We ran r2SCAN with spin–orbit coupling on SrEu2I6 [P-31m] and found that its spin magnetization is 0.40 T.
When ZnNi5Se8 [F-43m] is calculated with r2SCAN with spin–orbit coupling, the spin magnetization is 0.10 T.
We ran r2SCAN with spin–orbit coupling on LiPbWF8 [I-4] and found that its spin magnetization is 0.08 T.
We ran r2SCAN with spin–orbit coupling on FePd2 [P-3m1] and found that its spin magnetization is 1.05 T.
When LiReF6 [R-3] is calculated with r2SCAN with spin–orbit coupling (remark: may be wrong, to judge by measurements), the spin magnetization is 0.23 T.
We ran r2SCAN with spin–orbit coupling on Ni24Pt5 [I-43m] and found that its spin magnetization is 0.68 T.
We ran r2SCAN with spin–orbit coupling on Mn3TeS8 [R-3m] and found that its spin magnetization is 0.44 T.
When Fe10AlB3 [Fm-3m] is calculated with r2SCAN with spin–orbit coupling, the spin magnetization is 1.83 T.
When Zr2Fe3Sn [P6_3/mmc] is calculated with r2SCAN with spin–orbit coupling, the spin magnetization is 0.56 T.
When Mn3Co4Ge6 [Cmm2] is calculated with r2SCAN with spin–orbit coupling, the spin magnetization is 0.70 T.
When MnFe6Ga [P-6m2] is calculated with r2SCAN with spin–orbit coupling, the spin magnetization is 1.22 T.
We ran r2SCAN with spin–orbit coupling on Rh2HfIn [Fm-3m] and found that its spin magnetization is 0.09 T.
When ScMn3Rh4 [Im-3m] is calculated with r2SCAN with spin–orbit coupling, the spin magnetization is 1.31 T.
When D03 Mn3Si is calculated with r2SCAN with spin–orbit coupling, the spin magnetization is 0.26 T.
We ran r2SCAN with spin–orbit coupling on V2RuGa [F-43m] and found that its spin magnetization is 0.59 T.
When HfCo4Ru [F-43m] is calculated with r2SCAN with spin–orbit coupling, the spin magnetization is 1.18 T.